Q: What does PBEsol give for Cu2NiSn in P4/mmm (-3% [110] uniaxial strain)?
A: The mean density of states in a window of roughly ±0.2 eV centred on EF is 0.420 states/eV per atom, the Fermi velocity averaged over the Fermi surface is 7.300 10⁵ m/s and the uniaxial stress (+ tensile, − compressive) is -6.517 GPa.

Task: estimate the WC result for CaCu4As2 in R-3m (strained +2.4% in shear between [11-20] and [1-100]).
Answer: mean density of states in a window of roughly ±0.2 eV centred on EF 0.220 states/eV per atom

Q: What does HSE12s give for Pt4Cd3Al in I4/mmm?
A: The mean density of states in a window of roughly ±0.2 eV centred on EF is 0.181 states/eV per atom.

Task: estimate the PBEsol result for Ni2Cu2In5Bi in P3m1 (with the lattice vectors of Ni2Ag2In5Bi).
Answer: mean density of states in a window of roughly ±0.2 eV centred on EF 0.476 states/eV per atom

Q: What does rSCAN give for TaFe2P2 in P-3m1?
A: The mean density of states in a window of roughly ±0.2 eV centred on EF is 0.895 states/eV per atom.

Q: What does AM05 give for Ru5Ni3 in Im-3m?
A: The mean density of states in a window of roughly ±0.2 eV centred on EF is 1.380 states/eV per atom, the spin polarization P close to the Fermi level is 12.07 % and the largest atomic spin magnetic moment is 0.280 μB.

Task: estimate the r²SCAN result for FePt2Ag in P4/mmm (with the lattice vectors of FePt2Zn).
Answer: mean density of states in a window of roughly ±0.2 eV centred on EF 0.437 states/eV per atom, Fermi velocity averaged over the Fermi surface 6.406 10⁵ m/s, spin polarization P close to the Fermi level -44.56 % and largest atomic spin magnetic moment 3.421 μB

Q: What does r²SCAN give for In6GaBi in P4/mmm (+1.5% biaxial strain in the (100) plane)?
A: The mean density of states in a window of roughly ±0.2 eV centred on EF is 0.431 states/eV per atom and the average in-plane stress (σxx + σyy)/2 (tensile > 0) is 0.567 GPa.

Task: estimate the r²SCAN result for MoIr5Si4 in P4/mmm.
Answer: mean density of states in a window of roughly ±0.2 eV centred on EF 0.382 states/eV per atom

Q: What does r2SCAN+SOC give for TaCo in Pm-3m ((001) biaxial strain, ε = -1%) (remark: not the ground state)?
A: The mean density of states in a window of roughly ±0.2 eV centred on EF is 0.319 states/eV per atom, the largest atomic spin magnetic moment is 1.635 μB and the largest orbital moment magnitude on any atom is 0.090 μB.

Task: estimate the PBEsol result for Sr2IrInO6 in C2/m.
Answer: mean density of states in a window of roughly ±0.2 eV centred on EF 0.489 states/eV per atom, spin polarization P close to the Fermi level -74.48 % and largest atomic spin magnetic moment 1.076 μB

Q: What does MVS give for CdAg3 in P6_3/mmc ((0001) biaxial strain, ε = +0.75%)?
A: The mean density of states in a window of roughly ±0.2 eV centred on EF is 0.247 states/eV per atom.

Q: What does r²SCAN give for BaSrMnZn2As2O2 in I4mm?
A: The mean density of states in a window of roughly ±0.2 eV centred on EF is 0.058 states/eV per atom, the spin polarization P close to the Fermi level is 38.38 % and the largest atomic spin magnetic moment is 4.345 μB.

Q: What does r²SCAN give for Hf4ZnGaN2 in P-6m2 (+3% [11-20] uniaxial strain)?
A: The mean density of states in a window of roughly ±0.2 eV centred on EF is 0.288 states/eV per atom, the strain energy per atom is 10.08 meV per atom and the uniaxial stress (+ tensile, − compressive) is 6.989 GPa.

Task: estimate the AM05 result for Ti2TaAl3 in Cmmm (-3.6% axial strain along [100] at fixed cross-section).
Answer: mean density of states in a window of roughly ±0.2 eV centred on EF 0.680 states/eV per atom

Q: What does PBEsol give for PdNiAu6 in I4/mmm (-2% biaxial strain in the (001) plane)?
A: The mean density of states in a window of roughly ±0.2 eV centred on EF is 0.515 states/eV per atom, the strain energy per atom is 3.771 meV per atom and the average in-plane stress (σxx + σyy)/2 (tensile > 0) is -1.946 GPa.